Computed values

- the gas-phase protolysis Nb(CH3)3Cl2 + N2H4 → Nb(NH2NH)(CH3)3Cl + HCl: ωB97X-D3(BJ) length of the newly formed Nb–N bond in the first product 1.95 Å, Mayer bond order of the first product's new niobium–nitrogen bond 1.31, Hirshfeld charge of Nb in the first product 0.76 e, length of the new hydrogen–chlorine bond in the second reaction product 1.28 Å, MBO(H–Cl) for the new bond in the second product 0.99